DFT results

compound & symmetry & case & theory & remark & result \\
\hline
MnCoNaO$_4$ & Pmmn & element: Na, temperature: 600, vacancies: 2 & PET-OMat corrected by r²SCAN, by classical dynamics & the mean slope of a curved Arrhenius plot & activation energy of Na's diffusion with 2% of its sites empty, in dynamics under a potential corrected by DFT 0.38 eV \\
Na7O2(PO4) & Cc & element: Na, temperature: 600, vacancies: 2 & PET-OMAD corrected by PBEsol, by classical dynamics & - & activation energy of Na's diffusion with 2% of its sites empty, in dynamics under a potential corrected by DFT 0.29 eV \\
TiGdNaO$_4$ & Pbcm & - & PET-OMat corrected by r²SCAN, by classical dynamics & - & activation energy of Na's diffusion with 2% of its sites empty, in dynamics under a potential corrected by DFT 0.49 eV \\
Na5WSbSe2S6 & Pm & - & PET-MAD corrected by r²SCAN, by classical dynamics & - & activation energy of Na's diffusion with 2% of its sites empty, in dynamics under a potential corrected by DFT 0.15 eV; log10 of Na's tracer diffusion coefficient (or its upper limit) at 600 K with 2% of its sites empty, in dynamics under a potential corrected by DFT -5.20 cm²/s; log ionic conductivity of Na (or its upper limit) at 600 K with 2% of its sites empty -0.25 log₁₀ of S/cm \\
alpha-sodium orthophosphate & P$\bar{4}$2$_1$c & element: Na, temperature: 600, vacancies: 2 & PET-MAD corrected by r²SCAN, by classical dynamics & - & activation energy of Na's diffusion with 2% of its sites empty, in dynamics under a potential corrected by DFT 0.32 eV \\